Computed values

- clean TiN(100) surface, C atom (in C6H14N; bonded to 3 H and C; one of 4 alike) of the adsorbed product of the step SiH3* → SiH2* + H* (earlier: SiH3(NiPr2) dissociates at its bond to NiPr2), adsorbed at a surface density of 0.86 × 10¹⁴ per cm²: r²SCAN+rVV10 (remark: the product may have lower forms) internuclear distance of the carbon-hydrogen bond 1.09 angstrom, C–C bond length 1.53 angstrom, vertical position with respect to the top non-H surface atom prior to adsorption 3.5 angstrom
- unpassivated germanium (100) in the p(2×2) tilted-dimer structure, C atom (bonded to H, 2 C and Ru; C-C 1.42 to 1.44 Å, C-Ru 2.20 Å; one of 4 alike) of intact adsorbed Ru(EtCp)2, adsorbed at a surface density of 0.78 × 10¹⁴ per cm²: r²SCAN+rVV10 (remark: partly dissociated, with a bond stretched by over 18%) internuclear distance of the carbon-hydrogen bond 1.08 angstrom, vertical position with respect to the top non-H surface atom prior to adsorption 3.0 angstrom
- pristine (001) facet of m-HfO2, C atom (in C3H10NSi; bonded to 3 H and Si; one of 3 alike) of reacted SiMe3(NHSiMe3) (split into C3H10NSi (on Hf) and C3H9Si (on O)), adsorbed at a surface density of 0.95 × 10¹⁴ per cm²: r²SCAN+rVV10 (remark: the surface is metastable, as it has a lower form; other products may be lower) internuclear distance of the carbon-hydrogen bond 1.09 angstrom, internuclear distance of the carbon-silicon bond 1.88 angstrom, vertical position with respect to the top non-H surface atom prior to adsorption 2.2 angstrom
- hydroxylated bixbyite In2O3(111), with 3.4 bridging OH per nm², C atom (in C5H5Mg; bonded to H, 2 C and Mg; one of 5 alike) of the adsorbed product of the step O-H* + MgCp2 → O-Mg(C5H5)* + CpH, coverage 0.56 per nm²: r²SCAN+rVV10 (remark: the product may have lower forms) internuclear distance of the carbon-hydrogen bond 1.08 angstrom, C–C bond length 1.42 angstrom, internuclear distance of the carbon-magnesium bond 2.34 angstrom, vertical position with respect to the top non-H surface atom prior to adsorption 3.6 angstrom
- (0001)-oriented β-Si3N4 with surface concentrations of 6.0 × 10¹⁴ NH2/cm² and 6.0 × 10¹⁴ NH/cm², C atom (in a molecule with no bond to the surface; bonded to 3 H and C; one of 6 alike) of intact adsorbed SiH2(NHtBu)2, adsorbed at a surface density of 0.67 × 10¹⁴ per cm²: r²SCAN+rVV10 internuclear distance of the carbon-hydrogen bond 1.09 angstrom, C–C bond length 1.52 angstrom, vertical position with respect to the top non-H surface atom prior to adsorption 2.7 angstrom
- clean hexagonal 4H-SiC(11-20), C atom (in C2H5S; bonded to 3 H and C) of reacted EtSH (split into C2H5S (on Si) and H (on C)), adsorbed at a surface density of 0.93 × 10¹⁴ per cm²: r²SCAN+rVV10 (remark: other products may be lower) internuclear distance of the carbon-hydrogen bond 1.09 angstrom, C–C bond length 1.52 angstrom, vertical position with respect to the top non-H surface atom prior to adsorption 3.3 angstrom
- low-cristobalite SiO2 (101) facet terminated by single silanols at 4.9/nm², C atom (in CH5GaN; bonded to 3 H and Ga) of the adsorbed product of the step O-GaMe2* + NH3 → O-GaMe(NH2)* + CH4 (earlier: GaMe3 binds at O-H and loses Me as CH4), adsorbed at a surface density of 0.61 × 10¹⁴ per cm²: r²SCAN+rVV10 (remark: the product may have lower forms) internuclear distance of the carbon-hydrogen bond 1.09 angstrom, internuclear distance of the carbon-gallium bond 1.93 angstrom, vertical position with respect to the top non-H surface atom prior to adsorption 2.2 angstrom
- hydroxylated wurtzite ZnO(0001) with a bridging OH density of 5.6 × 10¹⁴ cm⁻², C atom (in C3H10NOSn; bonded to 3 H and Sn) of the adsorbed product of the step O-SnMe(NMe2)2* + H2O → O-SnMe(NMe2)(OH)* + HNMe2 (earlier: SnMe(NMe2)3 binds at O-H and loses NMe2 as HNMe2), adsorbed at a surface density of 0.92 × 10¹⁴ per cm²: r²SCAN+rVV10 (remark: the slab has an unscreened polarization field; the product may have lower forms) internuclear distance of the carbon-hydrogen bond 1.09 angstrom, internuclear distance of the carbon-tin bond 2.14 angstrom, vertical position with respect to the top non-H surface atom prior to adsorption 3.4 angstrom